Formula & Space group & Case & Method & Distance from P to its nearest atom (at the core, charge 0) [Å] & Löwdin charge of P (at the core, charge 0) [e] & Distance of its best site from the core's centre (charge 0) [Å] & Excess Voronoi volume of its best site in the clean core (charge 0) [%] \\
\hline
As1 B1 & #216 & P_B at the As core of the 30° Shockley partial dislocation, Burgers vector 1/6⟨112⟩, line along ⟨110⟩, glide plane (111), core structure: glide set, with its core atoms paired along the line, one defect per 13.5 Å of line & r2SCAN & 2.25 & 0.22 & 1.6 & -0.2 \\